Simulation summary

## trigonal Pb₂PdMo₂Se₄ in P3̄m1
r²SCAN+rVV10 results
ΔH_f: -0.5 eV per atom

## HgF2 in Fm-3m
r²SCAN results
r2SCAN-calculated ε_inf: 3.39

## trigonal LaGeTaO₆ in P312
r²SCAN results
max. k_t²: 0.1 %
maximum longitudinal piezoelectric strain coefficient: 3.8 pC/N
maximum longitudinal piezoelectric constant e_33: 0.21 C/m²
maximum e31,f: 0.71 C/m²
highest longitudinal piezoelectric g constant: 18.1 mV m/N
max. harvester FoM e31,f²/ε: 2.5 GPa

## orthorhombic SrTlAs in Pnma
derived from perturbation theory for the dielectric response (r²SCAN) results
refractive index for light polarised along the slowest principal axis: 3.82
⟨Z*⟩(Tl): 1.09 e